hexagonal SnGaFe6 (space group P-6m2, no. 187), pressure: 5 GPa by PBEsol => total magnetic moment per atom 1.62 μ_B/atom
FeCl2, nanosheet, in the unit cell of FeBr2 by r²SCAN => average nearest-neighbour interatomic distance 2.512 Å, z_max − z_min of the atomic positions 2.596 Å, mean distance d_avg of the 3 nearest atoms from the Cl site 2.512 Å
Pd3P2S8 (space group P-3m1), +3% uniaxial strain along [1-100], other dimensions held by PBE+D3(BJ) => static relative permittivity 7.8
Mn3Fe3SnGe (space group P-6m2), at 2.5 GPa by PBEsol => cell volume per atom 12.1 Å3/atom
tetragonal Zn5S2Se2Te (space group I-4m2, no. 119) by LDA => E_form -0.71 eV per atom
tetragonal TiZr2HfS8 (space group I-42m, no. 121) by r²SCAN => lowest ω_opt(Γ) (< 0 if imaginary) -39.22 cm-1
orthorhombic Hf2PbBaO6 (space group Pmm2, no. 25), +0.8% uniaxial deformation along [001] by PBEsol => calculated Eg (direct) 3.687 eV
monoclinic ZnMnCl2Br2 (space group C2/m, no. 12) by r2SCAN0 => maximum atom-resolved spin moment 4.532 Bohr magnetons
PbGeSi (space group P3m1) by MACE-MPA-0 (machine-learned potential) => E_form 0.28 eV per atom
rhombohedral Cd2SSe (space group R3m, no. 160) by HSE06@PBE => calculated bandgap energy 1.51 eV
cubic SnBaO3 (space group Pm-3m, no. 221), -1.5% uniaxial deformation along [001] by PBE => electron effective mass m* 0.13 m_e; vs measured: SnBaO3 (cubic perovskite, Pm-3m): electron mass 0.36 m_e (film, 7.6e+20 carriers per cm³, degenerate n-type, raised by nonparabolicity)
orthorhombic TiHfPb2O6 (space group Imm2, no. 44) by PBEsol+U => cell volume per atom 13.2 Å3/atom